Computed values

According to HSE06-D3(BJ)//r²SCAN+rVV10 with a CCSD(T) cluster correction, the etch step (*Si)2SiF2 + F(g) → (*Si)SiF3 + *Si• (F• breaking the Si-Si back bond; once the site has reacted with 1 HF) on Si(100)-(2×1) slab fully H-capped at the dimers, one H per dimer atom (1.18 nm² slab cell) (remark: not checked against measurements; the path was followed in a higher electronic state) has an energy change from the separated reactants to the product of -3.93 eV.
According to RPBE//rev-vdW-DF2, the reaction Ru(cod)* + O* → Ru(cyclo[CCH2CH2CHCHCH2CH2CH])* + OH* on Ru(0001) (cod: 1,5-cyclooctadiene) (remark: this method puts whole depositions too far uphill) has a reaction energy at infinite separation of the adsorbed species of 0.58 eV.
According to optB88-vdW//rev-vdW-DF2, the reaction CH2CH* → CH2C* + H* on Al-terminated Al3Ti(110) (remark: not checked against measurements) has a reaction energy at infinite separation of the adsorbed species of -0.02 eV.
At the rev-vdW-DF2 level, dissociation of adsorbed CH3C into CH2C* and H* on Si-terminated C54 TiSi2(111) (remark: not checked against measurements) shows a reaction energy at infinite separation of the adsorbed species of 0.21 eV.